crystal; space group; functional; cell parameter a [Å]; unit-cell parameter c [Å]
In2PAs; #115; GGA-PBEsol; 4.223; 5.969